Simulation summary

Formula & Space group & Case & Theory & Remark & Result \\
\hline
Mn$_2$Fe$_3$Ni$_2$(100) & #12 & 4.9 Å thick film & SCAN+rVV10 & not the ground state; doubtful: it includes the strain energy of another functional's geometry & surface energy 2.39 J/m2 \\
RhSn$_2$ & #140 & - & HISS & - & density of states within about 0.2 eV of the Fermi level 0.306 states/eV per atom \\